Calculated properties

Q: What does rev-vdW-DF2 give for the N<sub>2</sub>O adsorption complex on clean Al(111) (molecular adsorption, coverage 0.91 nm⁻²) (remark: the same calculation in r2SCAN+rVV10 missed its lab check; at best metastable, as a reacted form is lower in r2SCAN+rVV10)?
A: The E<sub>ad</sub> (negative values indicate attraction to the surface) is -1.43 eV.

Task: estimate the LAK on r2SCAN geometries result for a Zn atom (bonded to 4 O at 1.87 to 1.99 Å) in amorphous ternary oxide containing gallium and zinc in a mole ratio of 2 to 1 (no defects, quench #8) (remark: such values missed their lab check; a learned potential made the glass; the sign means little, as η is near 1).
Answer: C_Q (e²qQ/h) of ⁶⁷Zn 20.5 MHz

Q: What does r2SCAN+rVV10 give for Al,V-codoped polar orthorhombic HfO<sub>2</sub> (Pca2₁) with 3.12% Al and 3.12% V on the cation sites (stress-free, single Hf<sub>30</sub>AlVO<sub>64</sub> special quasirandom structure, collective polarization reversal through the nonpolar tetragonal intermediate) (remark: the tetragonal structure is distorted)?
A: The transition-state volume per cation is 33.20 Å3 and the calculated band gap (at the transition state) is 2.46 eV.

Task: estimate the PBEsol result for ZrO<sub>2</sub> (polar orthorhombic, No. 29) doped with Y on 3.12% of cation sites and H on 1.56% of anion sites (zero pressure, one Zr<sub>31</sub>YO<sub>63</sub>H SQS) (remark: not checked against measurements).
Answer: a-axis lattice constant 5.259 Å, lattice parameter b 5.057 Å and c-axis length 5.081 Å

Q: What does optB88-vdW//rev-vdW-DF2 give for HI adsorbed on Si-terminated PtSi(011) (axes b < a < c) precovered with 6.3 I per nm² (1.58 nm² cell) (remark: the same calculation in rev-vdW-DF2 missed its lab check on clean surfaces; the surface itself rearranges)?
A: The adsorption energy, with more negative values meaning stronger binding is -0.31 eV.

Task: estimate the r2SCAN ΔSCF on r2SCAN+rVV10 geometries result for a C atom (in a molecule with no bond to the surface; bonded to 2 H, C and Zn; one of 2 alike) of intact adsorbed ZnEt2 on (101) surface of α-cristobalite SiO<sub>2</sub> bearing 2.4 trimethylsiloxy and 2.4 OH groups per square nanometer (adsorption density 0.61 nm⁻²) (remark: its lab check passed, but had no case like this; one of several forms of this termination).
Answer: C 1s binding energy (referenced to the vacuum level of the adsorbate-free surface, calibrated to one measured line) 288.21 eV

Q: What does DD-RSH-CAM give for a Ca-on-Ga substitution (CaGa) in ordered Ga<sub>0.125</sub>Al<sub>0.875</sub>N [Cm] (chemically ordered alloy) (remark: a lower state may be missing; a further charge may be stable; this method missed its lab check)?
A: The highest stable charge q is 2 e and the lowest stable charge state q is -1 e.

Q: What does HSE06 give for Sc on Hf's site next to interstitial H in monoclinic HfO2 [P21/c] (charge -1, spin 1/2, about C1 symmetry, nucleus: Sc with 7 O at 2.10 to 2.23 Å and 1 H at 2.38 Å, part of the defect, 4.14 Å from the atom with the most spin) (remark: transition-metal guests' couplings missed their lab check; this charge is never the stable one)?
A: The ⁴⁵Sc HFC principal component A<sub>ii</sub> (smallest by absolute value) is -0.31 MHz, the middle-magnitude principal ⁴⁵Sc HFCC is 0.78 MHz, the ⁴⁵Sc A-tensor principal component of largest magnitude is -1.69 MHz and the core-polarisation contribution to A<sub>iso</sub>(⁴⁵Sc) is -1.99 MHz.

Task: estimate the ωB97M-V with measured sublimation enthalpies result for the reaction Ni(Me-amd)2(g) + Al(C2H5)3(g) → Ni(s) + Al(Me-amd)(C2H5)2(g) + CH3NC(CH3)NCH2(g) + C2H6(g) (Me-amd: N,N'-dimethylacetamidinate) (remark: this method missed its lab check).
Answer: reaction enthalpy ΔH at T = 298 K -2.21 eV

Q: What does r2SCAN give for a Mn-on-N substitution (MnN) in N<sub>3</sub>Nb<sub>4</sub> [I4/mmm] (lowest-energy inequivalent site)?
A: The q<sub>Bader</sub>(Mn) is -1.33 e, the Mn magnetic moment is 0 μ_B, the trace of the relaxation volume tensor is 11.2 Å3 and the minimum Mn-Nb distance is 2.27 Å.

Task: estimate the optB88-vdW on rev-vdW-DF2 geometries result for an ordered monolayer of the alkyne C12H5F17 (R-C≡CH → RCC* + ½ H2, R = 1H,1H,2H,2H-perfluorodecyl) on bare Co(0001) surface (2.72 molecules per square nanometre, with 1 in the computational cell) (remark: this kind of calculation missed its lab check; such changes were mostly too negative; noisy by about 0.05 eV).
Answer: ΔΦ 0.38 eV

Task: estimate the optB88-vdW//rev-vdW-DF2 result for the splitting of surface-bound PO into adsorbed oxygen and phosphorus atoms on Rh(100) (remark: not checked against measurements).
Answer: reaction energy at infinite separation of the adsorbed species 0.03 eV

Task: estimate the PBEsol ΔSCF on r2SCAN geometries result for the complex formed by a F-on-O substitution and a Mg-on-Sc substitution (FO–MgSc) in cubic scandium(III) oxide [Ia-3] (charge 0, on the Sc site with 6 O at 2.12 Å, atom: Mg with 5 O at 2.04 to 2.11 Å and 1 F at 2.20 Å, part of the defect) (remark: such values missed their lab check, which had only other elements; the frozen core may make Mg's shifts 10 to 20% too large).
Answer: Mg 2p core-level shift with respect to Mg_Sc in the -1 charge state 0.42 eV

Q: What does PBEsol at r2SCAN's lattice give for Si on Ga's site next to interstitial O in β-Ga2O3 [C2/m] (charge -1, at a 4-fold site of Ga, C1 symmetry) (remark: the structure may be metastable in r2SCAN)?
A: The mean Si–O distance (defect Si to 4 O neighbours) is 1.728 Å and the shortest O–Si bond length at the defect is 1.705 Å.

Q: What does r2SCAN give for Cu substituting for Al at the Σ5 (210)[001] symmetric tilt grain boundary in RuAl with the CsCl structure (solute on the Al site 2.7 Å away from the interface plane, boundary area of 1.19 nm² per solute atom) (remark: not checked against measurements)?
A: The segregation energy relative to a substitutional site in bulk RuAl (negative = favorable segregation) is -0.25 eV.

Task: estimate the r2SCAN on r2SCAN+rVV10 geometries result for a Co atom (in C2CoNO3; bonded to N and 2 C, and to N of the surface) of the adsorbed product of the step Co(CO)3(NO) → Co(CO)2(NO)* + CO on β-Si<sub>3</sub>N<sub>4</sub>(0001) surface with 6.0 NH<sub>2</sub> and 6.0 NH groups per nm² (adsorption density 0.67 nm⁻²) (remark: the product may have lower forms; less sure, as electrons probably drifted into a level that the hole pulls down).
Answer: QTAIM charge of Co in the presence of the core hole, including the hole's charge 0.60 e and adsorbate Bader electron gain in the core-hole state (overstates charge transfer) 0.21

Q: What does RPBE on r2SCAN+rVV10 geometries give for a wurtzite Ga<sub>0.67</sub>Sc<sub>0.33</sub>N(0001) film sandwiched between Si-terminated CoSi<sub>2</sub>(111) electrodes under short-circuit conditions (8 cation planes, ordered alloy with zigzag chains of the minority cation, fluorite-type CoSi<sub>2</sub> strained to the film, abrupt single-domain model) (remark: the same calculation in r2SCAN+rVV10 missed its lab check; includes any change in the interface's bonding)?
A: The Δφ<sub>Bn</sub> on switching P from pointing toward the electrode to pointing away from it is -0.59 eV.

Task: estimate the HSE06 (relaxed in HSE06) + transition-state theory with r2SCAN prefactors result for H interstitial in amorphous In-Si-O (In:Si = 5:1) (simulation cell of 155 atoms, sample ID 6) (remark: a learned potential made the glass; the activation energy is too high, to judge by measurements on In-Ga-Zn oxides).
Answer: activation energy for defect diffusion (charge +1, 100–400 °C) 1.58 eV and lg(D<sub>0</sub> / cm² s⁻¹), charge state +1, Arrhenius fit over 100–400 °C -1.4

Task: estimate the r2SCAN+rVV10 on rev-vdW-DF2 geometries result for an ordered monolayer of the carboxylic acid C12H24O3 (R-COOH → RCOO* + H*, R = 11-hydroxyundecyl, H* on a surface anion) on clean GaN(10-10) surface (3.04 molecules per square nanometre, with 1 in the computational cell) (remark: not checked against measurements).
Answer: monolayer formation energy per molecule from the uncoated substrate and the vapor (negative values favorable) -4.59 eV

Task: estimate the DD-RSH-CAM result for a B-on-N substitution (BN) in ordered Sc<sub>0.125</sub>Al<sub>0.875</sub>N [Cm] (atomically ordered alloy, substitution at the 2a Wyckoff site, 4 neighbouring Al atoms, average site–Al distance 1.94 Å) (remark: an unsure finite-size correction; a charge may not be stable).
Answer: (+6/+5) level relative to the valence band maximum 1.43 eV and (+6/+5) level's depth below the conduction band minimum 4.58 eV

Q: What does r2SCAN give for an In atom (bonded to 6 O; 3.63 Å from the defect) at an O vacancy (charge +2; the missing O was bonded to 2 In and 1 Ga; nearest metals In at 2.1 Å, In at 2.4 Å, Ga at 2.8 Å, Ga at 3.1 Å and Zn at 3.3 Å) in amorphous oxide with a metal composition of In:Ga:Zn = 2:3:1 (remark: such values missed their lab check, which had only other elements; a learned potential made the glass; includes a lasting rearrangement of the glass)?
A: The ¹¹⁵In quadrupolar coupling constant C_Q is 316 MHz and the quadrupolar asymmetry parameter η<sub>Q</sub> is 0.70.

Task: estimate the PBEsol result for the amorphous phase of Cr<sub>3</sub>Si (liquid-quenched, initial magnetic moments all aligned) (remark: from only one cell; a learned potential made the glass).
Answer: DOS at the Fermi level 0.94 states/(eV atom) and energy above the Pm-3n crystal 0.364 eV/atom

Q: What does r2SCAN+rVV10 give for an interstitial O atom close to the interface of amorphous HfO<sub>2</sub> with single-layer WSe<sub>2</sub> (0.2 Å into the monolayer WSe2 from interface 1, bonded to 1 Hf + 1 Se at charge 0, bonded to 3 Hf at charge -2) (remark: one site in one model; a metastable level in HSE06; the same calculation in HSE06 missed its lab check)?
A: The 0/-1 transition energy above the valence-band top of single-layer WSe<sub>2</sub> is 0.83 eV.

Q: What does HSE06 give for the complex formed by a Ge-on-Y substitution and a vacant Y site (GeY–VY) in bixbyite yttrium(III) oxide (global-minimum configuration found for each charge state) (remark: not checked against measurements)?
A: The defect relaxation volume in charge state -2 at E<sub>F</sub> = E<sub>VBM</sub> is 5.3 Å3, the V<sub>rel</sub> (q = -2, E<sub>F</sub> = CBM) is -4.0 Å3, the biaxial strain coefficient of the defect formation energy ((001) plane, tensile positive), lowest value over all orientations, charge state -2, Fermi energy at the valence-band edge is -126 meV/%, the max. slope of formation energy vs. (001) biaxial tensile strain across orientational variants of the defect, q = -2, E<sub>F</sub> = VBM is 2 meV/%, the strain sensitivity of the defect formation energy under [110] uniaxial tensile stress, signed minimum over orientations (q = -2, Fermi level at VBM) is -142 meV/% and the max ∂E<sub>form</sub>/∂ε for [110] uniaxial stress, tension positive, maximum taken over orientations, charge state q = -2, ε<sub>F</sub> = VBM is 93 meV/%.

Q: What does TASK on r2SCAN geometries give for cubic diamond (Fd-3m) with 3.12% substitution of C by Ge (dopant density 5.5×10²¹ cm⁻³) (periodic dopants in the neutral charge state, lattice vectors of the r2SCAN-relaxed undoped host, spin-orbit effects omitted) (remark: not checked against measurements)?
A: The scattering potential of the dopant for conduction electrons (product of cell volume and r.m.s. matrix element, wave vector change 1.25 Å⁻¹, 0.34 eV from the band edge) is 25 eV Å³.

Q: What does PBE0-D3(BJ)//ωB97X-D3(BJ) give for an intermediate of the gas-phase ligand exchange Nb((CH3)3CN)(N(CH3)2)3 + AlH(CH3)2 → NbH((CH3)3CN)(N(CH3)2)2 + Al(N(CH3)2)(CH3)2 (singlet, with both the old and the new bonds) (remark: not checked against measurements)?
A: The relative enthalpy ΔH at 298 K (isolated reactants taken as zero) is -152.9 kJ mol⁻¹.

Q: What does r2SCAN give for an O atom (bonded to 4 In; 3.54 Å from the defect) at an O vacancy (charge 0; the missing O was bonded to 3 In; nearest metals In at 1.8 Å, In at 2.0 Å, In at 2.6 Å, In at 3.5 Å and In at 3.8 Å) in In<sub>2</sub>O<sub>3</sub> in the amorphous phase (remark: not checked against measurements; a learned potential made the glass; the structure isn't a minimum in HSE06; with the core hole its sign may differ)?
A: The ΔE<sub>B</sub>(O 1s, initial state) with respect to the pristine-film O average is 0.11 eV and the O 1s binding energy shift without final-state effects, relative to the same atom in the absence of the defect is 0.14 eV.

Task: estimate the RPBE on r2SCAN+rVV10 geometries result for single Cs atom on freestanding pristine monolayer PtS<sub>2</sub> in the 1T phase (remark: not checked against measurements).
Answer: through-sheet diffusion barrier from where the atom lands 7.96 eV

Task: estimate the HSE06 result for a Ru-on-Mg substitution (RuMg) in magnesium aluminum oxide spinel [Fd-3m] (chemical potentials referenced to the elemental phases) (remark: a hybrid suits this metal reservoir poorly; not checked against measurements).
Answer: defect formation energy with E<sub>F</sub> halfway between the VBM and CBM 6.84 eV, q minimizing the formation energy E<sub>f</sub>(q) at E<sub>F</sub> = E<sub>g</sub>/2 above the VBM 0.00 e, ΔE<sub>f</sub>(q = +3) with the Fermi energy at the VBM 0.66 eV, ΔE<sub>f</sub>(q = +2) with the Fermi energy at the VBM 1.16 eV, ΔE<sub>f</sub>(q = +1) with the Fermi energy at the VBM 3.56 eV and ΔE<sub>f</sub>(q = 0) with the Fermi energy at the VBM 6.84 eV

Q: What does r2SCAN+rVV10//rev-vdW-DF2 give for the reaction Cu(P(CH3)3)(acac)(g) + 2.806 Al(CH3)3(g) → CuAl2(s) + 0.8056 Al(acac)(CH3)2(g) + P(CH3)3(g) + 0.4861 CH2CCHCCH(g) + 7/18 CO(g) + 119/24 CH4(g) (acac: acetylacetonate) (remark: this method missed its lab check, putting depositions too far uphill)?
A: The ΔE<sub>elec</sub> of reaction is -2.44 eV, the thermodynamic driving force as ΔG of reaction at 200 °C, each gas at 1 bar is -4.15 eV, the thermodynamic driving force as ΔG of reaction at 300 °C, each gas at 1 bar is -4.49 eV and the thermodynamic driving force as ΔG of reaction at 400 °C, each gas at 1 bar is -4.82 eV.

Q: What does r2SCAN give for Au on Al's site in InAl3As4 [P-43m] (an ordered alloy)?
A: The gold Bader net charge at a total defect charge of +1 is -0.19 e, the gold Bader net charge at a total defect charge of -1 is -0.23 e and the gold Bader net charge at a total defect charge of -2 is -0.29 e.

Task: estimate the LAK ΔSCF on r2SCAN geometries result for an O atom (of a hydroxyl; neighbours Zn at 2.13 Å (which has 4 O), In at 2.24 Å (6 O), In at 2.40 Å (5 O); H at 0.990 Å; 0.99 Å from the defect) at interstitial H (charge +1; as a hydroxyl; nearest metals Zn at 2.2 Å, In at 2.6 Å, In at 2.7 Å, In at 2.7 Å and In at 2.9 Å) in amorphous ternary oxide containing indium and zinc in a mole ratio of 1 to 1 (remark: a learned potential made the glass; without the cell's charged background, about 0.2 eV higher per unit of positive charge).
Answer: O 1s core-level binding energy shift relative to the O average in the defect-free film 1.42 eV